dimerized Ge(100)-(2×1) with one terminal Ge-F bond per dimer atom, etch step (*Ge)2(*GeF)GeF + HF(g) → (*Ge)2GeF2 + *GeHF (HF breaking the Ge-Ge dimer bond), supercell cross-section 1.28 nm²
functional: HSE06-D3(BJ)//r2SCAN+rVV10
remark: not checked against measurements
reactant adsorption energy (negative if bound): -0.47 eV

the gas-phase dissociative ionization e⁻ + Ni(OH)(hfac) → Ni(OH) + hfac⁺ (rearranged) + 2 e⁻, hfac: hexafluoroacetylacetonato
functional: PBE0-D3(BJ)//ωB97X-D3(BJ)
remark: not checked against measurements
thermochemical reaction threshold ΔE(0 K): 14.45 eV